Task: estimate the Meep, on r²SCAN with the gap of HSE06 result for tetragonal Mg$_{2}$CdN$_{2}$ [I4/mmm] (gap: HSE06, wavelength: 213, period: 100, width: 30, height: 150).
Answer: extinction ratio of the wire grid at 213 nm 39.9 dB and 213 nm transmittance as a wire-grid polarizer 34 %